Calculated properties

According to HSE06 hybrid DFT, H interstitial defect in a low-density amorphous InGaZnO4 network (5.53 g cm⁻³) (168-atom model no. 1, E_F = E_CBM, chemical potential from ½H2) (remark: a learned potential made the glass; the activation energy is too high, to judge by measurements) has an E_form,min + E_mig (long-range), charge +1 of 0.32 eV.